First-principles data

r2SCAN meta-GGA gives NiP$_2$ (#58) an average Ni Bader charge of 0.17 e and an average P Bader charge of -0.09 e.
r2SCAN meta-GGA gives Fe4Rh5In (P4/mmm) an average Fe Bader charge of 0.69 e, an average Rh Bader charge of -0.67 e and an average In Bader charge of 0.56 e.
r2SCAN meta-GGA gives Sr$_2$Eu(AsO$_4$)$_2$ (#166) an average Sr Bader charge of 1.67 e, an average Eu Bader charge of 1.66 e, an average As Bader charge of 2.80 e and an average O Bader charge of -1.32 e.
r2SCAN meta-GGA gives Rb$_2$BaSnO$_4$ (#82) an average Rb Bader charge of 0.84 e, an average Ba Bader charge of 1.54 e, an average Sn Bader charge of 2.28 e and an average O Bader charge of -1.38 e.
r2SCAN meta-GGA predicts that CaAu2Al3 (C2/m) has an average Ca Bader charge of 1.44 e, an average Au Bader charge of -2.87 e and an average Al Bader charge of 1.43 e.
r2SCAN meta-GGA gives SrPd$_2$Ga$_5$ (#71) an average Sr Bader charge of 1.40 e, an average Pd Bader charge of -1.00 e and an average Ga Bader charge of 0.12 e.
r2SCAN meta-GGA predicts that Na$_2$YScS$_4$ (#10) has an average Na Bader charge of 0.87 e, an average Y Bader charge of 2.02 e, an average Sc Bader charge of 1.90 e and an average S Bader charge of -1.41 e.
r2SCAN meta-GGA gives Ta$_6$Ni$_{16}$Ge$_7$ (#225) an average Ta Bader charge of 1.24 e, an average Ni Bader charge of -0.42 e and an average Ge Bader charge of -0.10 e.
r2SCAN meta-GGA gives LaPtAl$_6$ (#123) an average La Bader charge of 1.35 e and an average Pt Bader charge of -4.29 e.
r²SCAN+rVV10 predicts that VS$_4$At (#2) has an average V Bader charge of 1.51 e, an average S Bader charge of -0.38 e and an average At Bader charge of 0.00 e.
r2SCAN meta-GGA predicts that NbFeIrPt (#119) has an average Nb Bader charge of 1.50 e, an average Fe Bader charge of 0.48 e, an average Ir Bader charge of -0.97 e and an average Pt Bader charge of -1.01 e.
r2SCAN meta-GGA predicts that Mg$_5$InSn$_2$ (#71) has an average In Bader charge of -0.99 e and an average Sn Bader charge of -2.19 e.
r2SCAN meta-GGA predicts that Ag$_2$HgSF$_2$ (#63) has an average Ag Bader charge of 0.60 e, an average Hg Bader charge of 0.79 e, an average S Bader charge of -0.48 e and an average F Bader charge of -0.75 e.
r²SCAN+rVV10 predicts that BaMo$_6$Te$_6$ (#174) has an average Ba Bader charge of 1.37 e, an average Mo Bader charge of 0.47 e and an average Te Bader charge of -0.70 e.
r2SCAN meta-GGA predicts that WNi$_9$Sb$_2$ (#123) has an average W Bader charge of 0.83 e, an average Ni Bader charge of -0.14 e and an average Sb Bader charge of 0.22 e.
r2SCAN meta-GGA gives orthorhombic Cu$_4$SnS$_4$ an average Cu Bader charge of 0.52 e, an average Sn Bader charge of 1.46 e and an average S Bader charge of -0.88 e.
r²SCAN+rVV10 predicts that RbK2SnSb3 (Cm) has an average Rb Bader charge of 0.72 e, an average K Bader charge of 0.76 e, an average Sn Bader charge of -0.07 e and an average Sb Bader charge of -0.72 e.
r²SCAN+rVV10 predicts that C$_{26}$H$_{18}$N$_6$PtS$_4$ (#2) has an average Pt Bader charge of 0.24 e, an average C Bader charge of 0.22 e, an average N Bader charge of -1.29 e, an average H Bader charge of 0.11 e and an average S Bader charge of -0.06 e.
r2SCAN meta-GGA gives Sc6CP2S3 (C2/m) an average Sc Bader charge of 1.71 e, an average C Bader charge of -2.24 e, an average P Bader charge of -1.82 e and an average S Bader charge of -1.46 e.
r2SCAN meta-GGA gives alluaudite-like Na$_3$In$_2$(PO$_4$)$_3$ an average Na Bader charge of 0.90 e, an average In Bader charge of 2.09 e, an average P Bader charge of 3.87 e and an average O Bader charge of -1.54 e.
r2SCAN meta-GGA predicts that ScMgZrZn (#99) has an average Sc Bader charge of 1.23 e, an average Mg Bader charge of 0.94 e, an average Zr Bader charge of -0.36 e and an average Zn Bader charge of -1.80 e.
r2SCAN meta-GGA predicts that K$_2$Sn(AsO$_4$)$_2$ (#147) has an average K Bader charge of 0.88 e, an average Sn Bader charge of 2.70 e, an average As Bader charge of 2.83 e and an average O Bader charge of -1.27 e.
r2SCAN meta-GGA gives AgZnF$_4$ (#14) an average Ag Bader charge of 1.29 e, an average Zn Bader charge of 1.55 e and an average F Bader charge of -0.71 e.
r²SCAN+rVV10 gives BaSr$_3$Ir (#31) an average Ba Bader charge of 0.71 e, an average Sr Bader charge of 0.71 e and an average Ir Bader charge of -2.83 e.
r²SCAN+rVV10 predicts that Cs$_2$TiTe$_2$S (#12) has an average Cs Bader charge of 0.79 e, an average Ti Bader charge of 1.62 e, an average Te Bader charge of -1.04 e and an average S Bader charge of -1.13 e.
r2SCAN meta-GGA predicts that RuAs$_3$ (#2) has an average Ru Bader charge of 0.07 e and an average As Bader charge of -0.02 e.
r2SCAN meta-GGA gives Sc$_6$Ge$_2$BiSe$_3$ (#12) an average Sc Bader charge of 1.61 e, an average Ge Bader charge of -1.93 e, an average Bi Bader charge of -1.49 e and an average Se Bader charge of -1.45 e.
r2SCAN meta-GGA gives Fe$_7$Ge (#139) an average Fe Bader charge of 0.06 e and an average Ge Bader charge of -0.45 e.
r²SCAN+rVV10 predicts that YAu$_2$Te$_3$ (#12) has an average Y Bader charge of 1.80 e, an average Au Bader charge of -0.34 e and an average Te Bader charge of -0.37 e.
r2SCAN meta-GGA predicts that Mg$_2$Ni$_7$P$_4$ (#31) has an average Mg Bader charge of 1.67 e, an average Ni Bader charge of -0.05 e and an average P Bader charge of -0.74 e.
r²SCAN+U+rVV10 gives K$_3$CaCr$_2$Cl$_9$ (#164) an average K Bader charge of 0.90 e, an average Ca Bader charge of 1.56 e, an average Cr Bader charge of 1.39 e and an average Cl Bader charge of -0.78 e.
r2SCAN meta-GGA gives LuCuS$_2$ (#62) an average Lu Bader charge of 1.98 e, an average Cu Bader charge of 0.50 e and an average S Bader charge of -1.24 e.